Calculated properties

| formula | space group | system | theory | remark | result |
|---|---|---|---|---|---|
| W/Ta3SiN2/W sandwich with bcc (110) leads and ~10 Å of melt-quenched Ta3SiN2 | - | the lowest in energy of 3 small samples, listed from the bottom up, close-packed rows parallel | DFT (r2SCAN) | a learned potential made the glass | ⟨q_Bader⟩ of interlayer Ta 1.23 e; ⟨q_Bader⟩ of interlayer Si -0.45 e; ⟨q_Bader⟩ of interlayer N -1.75 e |
| amorphous SiO2 with a surface OH density of 4.1 nm⁻² | - | Hf atom (in C3H9HfNO; bonded to O and N, and to 2 O of the surface) of the adsorbed product of the step (O)2Hf(NEtMe)2* + H2O → (O)2Hf(NEtMe)(OH)* + HNEtMe (earlier: Hf(NEtMe)4 binds at O-H and loses NEtMe as HNEtMe, then the grafted group loses NEtMe as HNEtMe to another O-H), coverage 0.69 per nm² | HSE06 ΔSCF on r²SCAN+rVV10 geometries | its lab check passed, but had no case like this; one small patch, and a learned potential made the glass; the surface is metastable, as it has a lower form; its calibration, in a metal, may not carry over; the product may have lower forms; less sure for a transition metal in a compound | Hf 4f7/2 XPS binding energy referred to the vacuum level of the surface before adsorption and calibrated to a single measured peak 22.12 eV |
| a-InGaZnO (In:Ga:Zn = 2:1:1) | - | In atom (with a share of the trapped electrons; neighbours O at 2.07, 2.17 and 2.18 Å; nearest metal In at 2.97 Å; 4.15 Å from the defect) at interstitial H (charge -1; as a hydroxyl; nearest metals Zn at 2.4 Å, Zn at 2.5 Å, In at 2.6 Å, In at 2.8 Å and In at 3.0 Å) | DFT (r2SCAN) | such values missed their lab check, which had only other elements; a learned potential made the glass; metals trap two of the electrons, and in HSE06 such forms are almost never as stable as charge +1 | C_Q(¹¹⁵In) 292 MHz; asymmetry parameter η of the electric field gradient tensor 0.81 |
| W2N | I41/amd | - | hybrid DFT (HSE06) | not checked against measurements; the lattice has imaginary phonons at 295 K in one or more functionals | ballistic-limit conductance per cross-sectional area, current crossing the (001) plane 0.712 ×10¹⁵ S/m²; ballistic-limit conductance per cross-sectional area, current crossing the (100) plane 0.865 ×10¹⁵ S/m²; ballistic-limit conductance per cross-sectional area, current crossing the (110) plane 0.860 ×10¹⁵ S/m²; ballistic-limit conductance per cross-sectional area, current crossing the (101) plane 0.855 ×10¹⁵ S/m²; ballistic-limit conductance per cross-sectional area, current crossing the (111) plane 0.858 ×10¹⁵ S/m²; average Sharvin conductance per unit area over all plane orientations 0.836 ×10¹⁵ S/m² |
| cyclo[CCCHCHCH] adsorbed on Ni/Si-terminated NiSi(111) precovered with 13.0 Si per nm² | - | 1.16 nm² cell | rev-vdW-DF2 | this method missed its lab check on clean surfaces | formation energy referenced to gas-phase CH4 and H2 5.49 eV |
| Y:HfO2, tetragonal P42/nmc, 6.25% cation-site substitution with 1.56% compensating and 3.12% additional uncompensated O-site vacancies | - | stress-free, one quasi-random Hf30Y2O61 cell | hybrid DFT (HSE06) | the same calculation in r2SCAN+rVV10 missed its lab check; the tetragonal cell is distorted, and is tetragonal only on average; the cell is held, and may deform if free; functionals disagree widely | average low-frequency dielectric constant at constant strain 44.2; smallest principal value of εr^S (static) 20.4; intermediate principal value of the clamped static dielectric tensor 41.9; largest principal static relative permittivity ε^S 70.3 |
| a-InGaZnO (In:Ga:Zn = 4:2:3) | - | In atom (bonded to 6 O; to 5 O without the defect; 2.81 Å from the defect) at interstitial H (charge -1; as a hydroxyl; nearest metals Zn at 2.7 Å, Ga at 2.7 Å, Zn at 2.7 Å, In at 2.8 Å and In at 3.0 Å) | DFT (r2SCAN) | such values missed their lab check, which had only other elements; a learned potential made the glass; metals trap two of the electrons, and in HSE06 such forms are almost never as stable as charge +1; includes a lasting rearrangement of the glass; the sign means little, as η is near 1 | C_Q(¹¹⁵In) 134 MHz; asymmetry parameter η of the electric field gradient tensor 1 |
| B20 CoSi(001) / one sheet of graphene / B20 CoSi(001) junction | - | listed from the bottom up, matched at 4:15:4 surface cells, strained by up to 1.5%, each crystal's close-packed rows turned from the last one's by 7° then 7°, taking the sheet's zigzag rows | PBEsol + Landauer transport | the same calculation in r2SCAN missed its lab check on sharp joins of pure metals; an idealized interface; sensitive to the cell, as the crystal has few channels; its magnetic state is unsure; a lower structure may exist | AR_↑ 1600 fΩ m²; spin-down channel area-specific resistance 1620 fΩ m² |
| InGaZnO4 quenched into the amorphous state at 3 K ps⁻¹ | - | Zn atom (bonded to 4 O; 1.72 Å from the defect) at an O vacancy (charge 0; the missing O was bonded to 1 In, 1 Ga and 2 Zn; nearest metals Zn at 1.4 Å, Zn at 1.7 Å, In at 2.3 Å, Ga at 2.7 Å and Ga at 3.1 Å) | DFT (r2SCAN) | such values missed their lab check; a learned potential made the glass; includes a lasting rearrangement of the glass | C_Q(⁶⁷Zn) 15.3 MHz; asymmetry parameter η of the electric field gradient tensor 0.49 |
| the reaction Mo(CO)5* → Mo(CO)4* + CO* on Si-terminated tetragonal MoSi2(112) | - | - | optB88-vdW//rev-vdW-DF2 | the same calculation in rev-vdW-DF2 missed its lab check | activation energy (Ea) relative to the adsorbed reactant state 0.47 eV |
| gas-phase dissociation AlCl3(NMe3) → AlCl3 + NMe3 | - | - | PBE0-D3(BJ)//ωB97X-D3(BJ) | not checked against measurements | BDE(0 K) 1.87 eV |
| gaseous LaCl3(PMe3) | - | - | PBE0-D3(BJ) | - | μ 2.59 D; HOMO eigenvalue -7.76 eV; calculated ε_LUMO − ε_HOMO 6.57 eV; ZPE 306.6 kJ/mol; standard molar entropy at 298 K 511 J/(mol K); strongest IR band position (harmonic) 304 cm^-1 |
| 8-formula-unit anatase TiO2 cell containing 2 Bi_Ti and 1 oxygen vacancy (V_O) | - | lowest arrangement found, stress-free, space group P-1 | r²SCAN+rVV10 | not checked against measurements; the anatase cell is probably only metastable | average Bi bond length 2.232 Å; shortest Bi–X bond (X = any bonded atom) 2.182 Å; effective coordination number of Bi 4.7; maximum bismuth offset with respect to its site in the ideal structure 0.32 Å; average Ti bond length 1.924 Å; shortest Ti–X bond (X = any bonded atom) 1.820 Å |
| γ-TiAl | - | - | hybrid DFT (HSE06) | not checked against measurements | total Fermi surface area, summed over both spins 31.7 Å⁻²; average carrier speed at the Fermi level 5.88 ×10⁵ m/s; Fermi-level DOS per atom 0.569 states/(eV atom) |
| ZnF2* → ZnF* + F* on Rh(111) | - | - | optB88-vdW//rev-vdW-DF2 | the same calculation in rev-vdW-DF2 missed its lab check | activation energy (Ea) relative to the adsorbed reactant state 0.15 eV; apparent activation energy relative to the gas-phase reactant -1.21 eV |
| hexafluorobutadiene adsorbed on fluorinated monoclinic HfO2(001), with 7.6 bridging F per nm² | - | coverage 0.95 per nm², reacted: split into C4F5 (on Hf and O) and F (on Hf), 1 C-F bond opened | RPBE-D3//r²SCAN+rVV10 | not checked against measurements; one of several forms of this termination; the surface is metastable, as it has a lower form; other products may be lower | reactive adsorption energy E_ads vs. gas-phase adsorbate (more negative = stronger binding) -1.39 eV |
| Cu(111) (clean surface) | - | surface Cu atom (bonded to 9 Cu, and to Cl of the adsorbate; level with the adsorbate-free surface's top heavy atom) beside intact adsorbed BCl2, coverage 1.14 per nm² | PBEsol ΔSCF on r²SCAN+rVV10 geometries | its lab check passed, but had no case like this | Fermi-referenced Cu 2p3/2 XPS binding energy calibrated to a single measured peak 932.54 eV; Cu 2p3/2 binding energy shift relative to the substrate peak -0.27 eV |
| [Zn(C6H5O3)(H2O)4]⁺ cation in water | - | octahedral, singlet, ligand bound by 1 carbonyl O and 1 phenolic O; ligand, in any protonation state: maltolate | B3LYP-D4/C-PCM with 12 explicit outer waters | a structure keeps a stray imaginary mode | mean bond length from Zn to the ligand's phenolic O 2.105 Å; mean bond length from Zn to the ligand's carbonyl O 2.108 Å; mean Zn–O(water) bond distance 2.156 Å; number of H-bonds donated by the solute to the outer waters 7; number of H-bonds accepted from outer-shell waters 6 |
| TiN (100), bare | - | reaction HfCp(NMe2)3 → C11H22HfN3* + H* (by C-H scission, with the H going to the surface's N; HfCp(NMe2)3 = (cyclopentadienyl)tris(dimethylamido)hafnium), 1.16 nm² cell | r²SCAN+rVV10 | this method missed its lab check on barriers; crowded by its periodic images | ΔE‡ (from the adsorbed state) 1.22 eV; apparent activation energy relative to the separated reactants -0.91 eV |
| CHCH(C)O adsorbed on the Mo(111) surface | - | - | r²SCAN+rVV10//rev-vdW-DF2 | the same calculation in rev-vdW-DF2 missed its lab check | formation energy (gas-phase references: CH4, H2O, H2) 2.17 eV |
| dissociation of adsorbed Al(CH3)3I into adsorbed Al(CH3)3 and I on the Al/Sc-terminated Al3Sc(111) surface | - | - | r²SCAN+rVV10//rev-vdW-DF2 | this method puts whole depositions too far uphill; an adsorbate has partly split | surface reaction energy ΔE, each adsorbate in its own cell -0.42 eV |
| pseudomorphic Co/Pd(100) | - | - | RPBE | the same calculation in r2SCAN+rVV10 missed its lab check on wetting; the slab's magnetism may be an artefact | formation energy per atom of monolayer 2 relative to the unstrained bulk metal -0.04 eV; formation energy per atom of monolayer 3 relative to the unstrained bulk metal 0.15 eV; energy cost per atom of placing the first monolayer in the second layer, with the substrate's top layer above it -0.61 eV |
| cubic SrTiO3 | - | As_Sr | r²SCAN with HSE06 band edges | a further charge may be stable | highest stable defect charge state 1 e; lowest stable charge state q 0.00 e |
| bare W(110) | - | inhibitor layer of FC6H4NH2 (bound by FC6H4NH2 → C6H5NF* + ½ H2), 1.48 nm² cell | RPBE//r²SCAN+rVV10 | r2SCAN+rVV10 missed its lab check on layers' densities and losses | full-layer coverage, until sites run out or further molecules gain over 2.0 eV less than the first 2.7 molecules per nm² |
| Zn-Zr co-doped wurtzite GaN with 8.33% Zn and 8.33% Zr on the cation sites | - | (0001) film at -2% biaxial strain, one quasi-random Ga40Zn4Zr4N48 cell | r²SCAN+rVV10 | - | calculated density 6.220 g/cm3; effective polar phonon frequency (⊥ c) 558 cm^-1; effective polar phonon frequency for E ∥ c 501 cm^-1 |
| O interstitial in amorphous In-Ga-Zn-O (In:Ga:Zn = 1:3:2) | - | charge -1, with O bonded to Ga at 1.88 Å, In at 2.11 Å, In at 2.18 Å | DFT (r2SCAN) | a learned potential made the glass | QTAIM charge of that O atom -1.07 e |
| amorphous Cu80Al20 (a-Cu80Al20) | - | melt-quenched | LDA on PBEsol geometries | one sample is partly crystalline; a learned potential made the glass | g(EF) 0.31 states/(eV atom) |
| CaCu5-type SrCu5 | - | - | DFT-PBEsol | not checked against measurements | squared Drude plasma frequency (ħω_p)² along a 24.4 eV²; c-axis Drude plasma energy squared 53.0 eV² |
| amorphous InGaO_x (In/Ga = 1/1) | - | In atom (bonded to 5 O; 3.91 Å from the defect) at an O vacancy (charge 0; the missing O was bonded to 4 In; nearest metals In at 1.7 Å, In at 2.1 Å, In at 2.5 Å, In at 2.6 Å and Ga at 3.8 Å) | DFT (r2SCAN) | such values missed their lab check, which had only other elements; a learned potential made the glass; includes a lasting rearrangement of the glass | C_Q(¹¹⁵In) -258 MHz; asymmetry parameter η of the electric field gradient tensor 0.31 |
| Cu_6 on unpassivated Ge(100) p(2×2) (buckled-dimer reconstruction) | - | lowest form found, unreacted with the surface | DFT-PBEsol | the same calculation in r2SCAN+rVV10 missed its lab check; an atom lies within the surface; includes the cost of raising sunken adatoms to the surface | average adatom–adatom binding energy per atom of the cluster, isolated-adatom reference (positive = attractive) 0.20 eV |
| NiAl | Pm-3m | (6 5 -1) surface, unreconstructed, vicinal to (110) | DFT-PBEsol | not checked against measurements | surface formation energy 2.0 J m-2 |
| amorphous Si3N4 with 4.3 NH2 and 4.3 NH per nm² | - | reaction N-H* + RuCp2 → N-Ru(C5H5)* + CpH (RuCp2 = bis(cyclopentadienyl)ruthenium) at a full inhibitor layer of acetylacetone (enol) (bound by Hacac + NH2* → C5H7O2* + NH3; 3.4 per nm²), 1.16 nm² cell | HSE06-D3(BJ)//r²SCAN+rVV10 | not checked against measurements; from a constrained structure, not a true saddle; its edge-sharing tetrahedra may be unusually reactive; one patch of a glass that a learned potential made; the slab has a lower form | apparent activation energy relative to the separated reactants 5.92 eV; ΔE‡ (from the adsorbed state) 6.54 eV; change in transition-state energy due to the inhibitor (inhibited − uninhibited, most favorable site on each) 4.06 eV |